First-principles data

formula  symmetry  theory  remark  excess enthalpy over a mechanical mixture of R3c LiNbO₃ and R3c LiTaO₃ [meV atom⁻¹]
ordered LiTa₀.₅Nb₀.₅O₃  R3  PW91  doubtful: it includes the strain energy of another functional's geometry  1.949